Computed values

crystal, system, method, remark, net Mo loading per cycle at T = 300 °C [atoms/nm²]
three-step thermal ALD of Mo on Mo(110) with the pulse sequence MoCp(C3H5)(CO)2–O₃–H₂, "doses: 10 Pa for 2 s then 100 Pa for 10 s then 100 Pa for 10 s, with 5 s purges", a mean-field microkinetic model on optB88-vdW//rev-vdW-DF2 (worse than guessing on published processes), "this model missed its lab check; the precursor already loosens a ligand as it lands; the model has no sink for the precursor's carbon, so any that stays limits growth; saturation is unsure, as dense layers rebuild the surface; self-limited growth, with solid MoO2 favoured", 1.2